First-principles data

At the r2SCAN+rVV10 level, the band of the Si-O stretch of O bonded to Hf and Si (mixed with the Hf-O stretch of O bonded to Hf and Si; one mode per cell) at the reacting site after the step O-HfCl3* + H2 → O-HfHCl2* + HCl (earlier: HfCl4 binds at O-H and loses Cl as HCl) on Q³ α-cristobalite SiO2(101) surface (4.9 SiOH nm⁻²) (1.6 nm² per periodic cell) (remark: such values missed their lab check in r2SCAN+rVV10; the product may have lower forms) shows a ν̃_harm of 1029 1/cm and a harmonic frequency with H replaced by D of 1032 1/cm.